Computed values

Formula	Case	Functional	Remark	Result
amorphous HfO2 with 6.7 OH/nm²	reaction O-H* + Hf(MeCp)2Me(OMe) → O-Hf(MeCp)2(OMe)* + CH4 (Hf(MeCp)2Me(OMe) = methoxo(methyl)bis(methylcyclopentadienyl)hafnium), 1.19 nm² slab cell, gas phase at 10 Pa	transition-state theory on r2SCAN+rVV10	not checked against measurements; one patch of a glass that a learned potential made; with estimated vibrations	Arrhenius activation energy for product desorption into the gas phase at 250 °C 0.29 eV; lg(A/s⁻¹), desorption of the gaseous product, T = 250 °C 15.7; log10 of the desorption rate constant of the gaseous product in s⁻¹ at 250 °C 12.9
amorphous SiO2 with 4.1 OH/nm²	reaction Mo(CO)6 → Mo(CO)5* + CO at a full inhibitor layer of 2,2,6,6-tetramethyl-3,5-heptanedione (enol) (bound by Hthd + OH* → C11H19O2* + H2O; 1.4 per nm²), less one molecule per cell,, 1.45 nm² slab cell, gas phase at 10 Pa	transition-state theory on r2SCAN+rVV10	not checked against measurements; one patch of a glass that a learned potential made; the slab has a lower form; with estimated vibrations	Arrhenius activation energy for product desorption into the gas phase at 250 °C 0.18 eV; lg(A/s⁻¹), desorption of the gaseous product, T = 250 °C 13.5; log10 of the desorption rate constant of the gaseous product in s⁻¹ at 250 °C 11.8
beta-Si3N4 (0001) with 6.0 OH and 6.0 NH groups per nm²	reaction O-H* + Hf(MeCp)2Me(OMe) → O-Hf(MeCp)2(OMe)* + CH4 (Hf(MeCp)2Me(OMe) = methoxo(methyl)bis(methylcyclopentadienyl)hafnium), 1.50 nm² slab cell, gas phase at 10 Pa	transition-state theory on optB88-vdW//r2SCAN+rVV10	not checked against measurements; the slab has a lower form; with estimated vibrations	Arrhenius activation energy for product desorption into the gas phase at 250 °C 0.20 eV; log10 of the desorption rate constant of the gaseous product in s⁻¹ at 250 °C 10.6
amorphous Al2O3 with 7.2 OH/nm²	reaction C2H5O* + H2 → C2H6O + H* at a full inhibitor layer of iodoethane (bound by EtI + H* → C2H5* + HI; 4.5 per nm²), 1.11 nm² slab cell, gas phase at 10 Pa	transition-state theory on optB88-vdW//r2SCAN+rVV10	r2SCAN+rVV10 missed its lab check on layers' densities and losses; one patch of a glass that a learned potential made; the slab has a lower form	Arrhenius activation energy for product desorption into the gas phase at 250 °C 0.57 eV; log10 of the desorption rate constant of the gaseous product in s⁻¹ at 250 °C 12.8
hydroxylated monoclinic ZrO2(-111), with 4.5 bridging OH per nm², carrying the product of O-H* + Ru(EtCp)2 → O-Ru(EtCp)* + EtCpH	reaction Ru(EtCp)* + H2 → RuH* + EtCpH, 1.33 nm² cell, gas at 10 Pa	transition-state theory on r2SCAN+rVV10	not checked against measurements; the precursor's own reaction is doubtful	Arrhenius activation energy for product desorption into the gas phase at 250 °C 2.81 eV; lg(A/s⁻¹), desorption of the gaseous product, T = 250 °C 19.1; log10 of the desorption rate constant of the gaseous product in s⁻¹ at 250 °C -8.0
amorphous TiO2 with 4.1 OH per nm²	reaction O-H* + Hf(NO3)4 → O-Hf(NO3)3* + HNO3, 1.46 nm² cell, gas at 10 Pa	transition-state theory on ωB97M-V//r2SCAN+rVV10	not checked against measurements; one patch of a glass that a learned potential made	Arrhenius activation energy for product desorption into the gas phase at 250 °C 0.86 eV; log10 of the desorption rate constant of the gaseous product in s⁻¹ at 250 °C 9.9
amorphous WO3 slab with a surface OH density of 4.1 per nm², modeling the native oxide on tungsten	reaction O-H* + Hf(OiPr)4 → O-Hf(OiPr)3* + iPrOH (Hf(OiPr)4 = tetraisopropoxohafnium), 1.46 nm² slab cell, gas phase at 10 Pa	transition-state theory on r2SCAN+rVV10	not checked against measurements; an upper limit; one patch of a glass that a learned potential made; other bonds change too	Arrhenius activation energy for product desorption into the gas phase at 250 °C 1.15 eV; lg(A/s⁻¹), desorption of the gaseous product, T = 250 °C 18.5; log10 of the desorption rate constant of the gaseous product in s⁻¹ at 250 °C 7.4